Computed values

r2SCAN ΔSCF on r2SCAN+rVV10 geometries predicts that an N atom (in C8H24N4Ta; bonded to 2 C and Ta; N-C 1.45 Å, N-Ta 2.05 Å) of the adsorbed product of the step Ta(NMe2)5 → Ta(NMe2)4* + NMe2* on pristine surface of amorphous InGaZnO4 (θ = 0.86 nm⁻²) (remark: not checked against measurements; one small patch, and a learned potential made the glass; the product may have lower forms) has a core-level N 1s binding-energy shift (relative to N bonded to 2 C and Ta in gaseous Ta(NMe2)5, the mean over its unlike such atoms) of 0.75 eV, an initial-state part of the N 1s shift (relative to N bonded to 2 C and Ta in gaseous Ta(NMe2)5, the mean over its unlike such atoms) of 1.56 eV and a final-state (screening) part of the N 1s shift (relative to N bonded to 2 C and Ta in gaseous Ta(NMe2)5, the mean over its unlike such atoms) of -0.81 eV.